Simulation summary

K$_{2}$La$_{2}$BiSb (Imm2) (1 + 1 superlattice) was studied in PBEsol, where its mean distance from Sb to its 9 nearest neighbours equals 3.483 Å.